{"compound": "gaseous SrI", "system": "name: strontium monoiodide", "method": "ωB97X-D3(BJ)", "remark": "the neutral has a lower form", "Sr–I separation [angstrom]": 2.862}